Computed values

HSE06 run on tetragonal Ti2Pd2Ni2InAl (space group P-4m2), neutral Pd-site vacancy, 32-atom host supercell finished: electronic density of states near the Fermi level (within about 0.4 eV) = 0.547 states/eV per atom
r²SCAN run on tetragonal Sc5Au4In (space group P4/mmm), neutral Sc-on-Au antisite (site 1 of 2), 40-atom host supercell finished: electronic density of states near the Fermi level (within about 0.4 eV) = 0.802 states/eV per atom